First-principles data

Compound, Case, Functional, Remark, ¹⁷O quadrupolar coupling constant C_Q [MHz]
InGaZnO4 quenched into the amorphous state at 270 K ps⁻¹, "O atom (bonded to 1 In and 2 Zn; to 1 In and 3 Zn without the defect; 2.76 Å from the defect) at an O vacancy (charge +2; the missing O was bonded to 1 In, 1 Ga and 1 Zn; nearest metals Zn at 2.0 Å, In at 2.3 Å, Ga at 2.5 Å, Zn at 3.1 Å and In at 3.3 Å)", LAK on r2SCAN geometries, "such values missed their lab check; a learned potential made the glass; the sign means little, as η is near 1", -5.23